Ga3PN2 (Cmc21), on the lattice of Ga3AsN2; PET-MAD-S 1.6 (machine-learned potential) (remark: without LO-TO splitting); highest-frequency Γ mode without LO–TO splitting: 580 1/cm